With r²SCAN, we obtain for a Sc5RuAl4(110) slab in P4/mmm (7.0 Å thick) a vacuum work function of 4.03 eV.
With r²SCAN, we obtain for a Ba3Pd4Zn4(001) slab in I-43m (7.9 Å thick) a vacuum work function of 3.70 eV.
With GGA-PBEsol, we obtain for bromine replacing selenium (BrSe) in a sheet of NbMoS3Se (1 out of 6) (remark: doubtful) a vacuum work function of 5.61 eV.
Calculations on the (010) surface of Au7Zn2Ga2 in Imm2 (6.2 Å film) with GGA-PBEsol (remark: doubtful: the k-mesh, or the interpolation on it, may be too coarse) yield a vacuum work function of 4.61 eV.
With HSE, we obtain for a LuNiAl2(001) slab in Cmcm (10.2 Å thick) (remark: doubtful: the k-mesh, or the interpolation on it, may be too coarse) a vacuum work function of 4.03 eV.
With r2SCAN+D3(BJ)+SOC, we obtain for an Ag4Sn(101) slab in I4/m (3.5 Å thick) a vacuum work function of 4.30 eV.
Calculations on a Pb3SeTe2(100) slab in Pmmn (6.7 Å thick) with HSE03 (remark: doubtful) yield a vacuum work function of 4.50 eV.
Calculations on an InGaAlSb3(110) slab in Amm2 (8.2 Å thick) with GGA-PBEsol (remark: doubtful: the cells may differ in a second way, such as a distortion that only some of them made, so their differences needn't come from the stated change) yield a vacuum work function of 4.36 eV.
With r2SCAN+SOC, we obtain for a V8Au(110) slab in I4/mmm (12.5 Å thick) a vacuum work function of 4.66 eV.
Calculations on a Sr4Ca3Au2(010) slab in C2/m (6.2 Å thick) with HISS yield a vacuum work function of 2.69 eV.
Calculations on a (010)-oriented slab of Pt5In (about 12 Å thick, with nickel in place of the outermost platinum) with BLYP yield a vacuum work function of 3.86 eV.
With r2SCAN+SOC, we obtain for a Ta5Pt(110) slab in C2/m (12.7 Å thick) a vacuum work function of 3.75 eV.